First-principles data

[DFT-r2SCAN] Co3Rh (Fm-3m): net magnetic moment = 1.7 μB/atom